Computed values

Within LAK with a full core hole on r2SCAN geometries, an O atom (neighbours Zn at 1.95 Å (which has 4 O), In at 2.01 Å (4 O), In at 2.09 Å (5 O)) in a-InGaZnO$_4$ model prepared by cooling at 3 K/ps (defect-free, quenched sample 2, 1 eV broadening, energy scale calibrated to ZnO's measured peak) (remark: not checked against measurements; a learned potential made the glass) is found to have a X-ray absorption cross-section σ at O K-edge peak 1 of 2 of 0.99 Mb and a cross section at the 2nd of 2 maxima in the O K-edge NEXAFS of 0.63 Mb.
Within r2SCAN on HSE06 geometries, $\mathrm{Re_{Si}}$ in diamond cubic Si (No. 227) (charge +1, spin 1, about Td symmetry, nucleus: Si with 3 Si at 2.37 Å and 1 Re at 2.41 Å, 2.41 Å from the atom with the most spin, mean of 4 alike) is found to have an integrated spin magnetization in the atom's Voronoi volume of 0.002 electrons.
the gas-phase dissociative ionization e⁻ + PPhCl2 → PCl2 + Ph⁺ + 2 e⁻ was studied in B2GP-PLYP-D3(BJ)//ωB97X-D3(BJ) (remark: not checked against measurements), where its thermochemical threshold E$_{th}$(0 K) equals 11.62 eV.
Within ωB97M-V//ωB97X-D3(BJ), the CH$_2$Br⁻ + Br dissociation channel of gas-phase CH$_2$Br$_2$⁻ (a loose complex of fragments) (remark: not checked against measurements) is found to have an energy change on dissociation at 0 K of 2.66 eV.
Within ωB97M-V//ωB97X-D3(BJ), the gas-phase ion-pair formation e⁻ + IrMe(CO)4 → Ir(CO)4⁺ + CH3⁻ + e⁻ (remark: not checked against measurements) is found to have a thermochemical threshold E$_{th}$(0 K) of 9.00 eV.
gaseous CH3CH(OH)CH2NCH2 was studied in PBE0-D3(BJ), where its distance between bonded C and O atoms equals 1.41 Å and its distance between bonded O and H atoms equals 0.96 Å.
C49 TiSi2 (Cmcm) (r2SCAN structure, axes a < c < b) was studied in LAK, where its product of bulk resistivity and electron mean free path for current along a, with constant mean free path equals 18.8 ×10⁻¹⁶ Ω m², its ρ₀λ product along b (constant mean free path approximation) equals 43.3 ×10⁻¹⁶ Ω m², its product of bulk resistivity and electron mean free path for current along c, with constant mean free path equals 17.7 ×10⁻¹⁶ Ω m² and its ρλ product (constant mean free path, from the direction-averaged conductivity) equals 22.6 ×10⁻¹⁶ Ω m².
Within B2GP-PLYP-D3(BJ)//ωB97X-D3(BJ), the reaction TiCl$_4$(AsH$_3$)(g) + e⁻ → TiCl$_4$⁺(g) + AsH$_3$(g) + 2e⁻ (remark: not checked against measurements) is found to have a thermochemical threshold E$_{th}$(0 K) of 11.45 eV.
Within r2SCAN+rVV10, the 180° DW on (100) in o-HfO$_2$ (Pca21) (with the tetragonal pattern kept and the polar layers in register, at -1% biaxial strain across the polar axis) (remark: not checked against measurements) is found to have an areal energy density of the domain wall of 300.6 mJ/m², an areal energy barrier for the whole domain wall to move by one step, oxygen not leaving its cation tetrahedron of 99.7 mJ/m², a change of P across the DW, with O remaining inside its cation tetrahedron of 114.3 μC/cm2 and a dilatation normal to the domain wall of 1 pm.
the reaction Ti(NH)Cl3* → TiNCl3* + H* on N/Ti-terminated TiN(100) was studied in harmonic transition-state theory on rev-vdW-DF2 (remark: this method missed its lab check on barriers), where its log10(k$_f$/s⁻¹) at 200 °C equals -2.7, its log10(k$_f$/s⁻¹) at 300 °C equals -0.1, its log10(k$_f$/s⁻¹) at 400 °C equals 1.8 and its 300 °C reverse rate constant per site at unit coverages, log10(k/s⁻¹) equals 8.2.
Within B2GP-PLYP-D3(BJ)//ωB97X-D3(BJ), the electron-induced loss of a singly charged fluorine cation from gas-phase GeF$_2$(NH$_2$)$_2$ leaving neutral GeF(NH$_2$)$_2$ and 2 free electrons (remark: not checked against measurements) is found to have a thermochemical threshold E$_{th}$(0 K) of 22.94 eV.
gaseous Sn(NEtMe)⁻ (triplet, anion of: (ethylmethylamido)tin) was studied in PBE0-D3(BJ)//ωB97X-D3(BJ) (remark: the singlet is spin-contaminated, so the true gap is probably about twice this), where its electronic energy of the singlet state with respect to the triplet state equals 0.17 eV.